Computed values

| Compound | Case | Functional | Result |
|---|---|---|---|
| [GaCl2(OH)(H2O)2]⁰(aq) | singlet, trigonal-bipyramidal structure | ωB97M-V/SMD//B3LYP-D4 with no outer waters | intrinsic atomic orbital partial charge on gallium 1.05 e; average intrinsic atomic orbital (IAO) charge per Cl ligand -0.45 e; intrinsic atomic orbital (IAO) charge of the hydroxo ligand -0.54 e; average IAO charge per water ligand 0.19 e; IAO charge on the most positive H 0.440 e |
| [Ga(C2H4N4)(OH)(H2O)4]²⁺(aq) | octahedral, singlet, ligand bound by 1 ring N, protonated at ring N; ligand, in any protonation state: 3-amino-1,2,4-triazole | ωB97M-V/SMD//B3LYP-D4 with no outer waters | intrinsic atomic orbital partial charge on gallium 1.32 e; intrinsic atomic orbital charge on the 3-amino-1,2,4-triazole ligand 0.37 e; average IAO charge per water ligand 0.21 e; intrinsic atomic orbital (IAO) charge of the hydroxo ligand -0.53 e; IAO charge on the most positive H 0.446 e |